First-principles data

When triclinic Ga<sub>3</sub>ZnON<sub>3</sub> in P1 is calculated with HSE06 hybrid DFT, the theoretical band gap is 0.85 eV.

We ran HSE06 hybrid DFT on triclinic HCl<sub>3</sub> in P-1 and found that its theoretical band gap is 4.03 eV.

We ran r2SCAN meta-GGA on orthorhombic Ni<sub>10</sub>LaSi<sub>2</sub> in Immm and found that its theoretical band gap is 0.00 eV.

As measured, CuGa2O4 (amorphous) has an optical gap of 3.59 eV (film, as-deposited by RF sputtering, not crystallized, Tauc plot). We ran HSE06 hybrid DFT on inverse spinel copper(II) gallate in Imma and found that its theoretical band gap is 3.21 eV.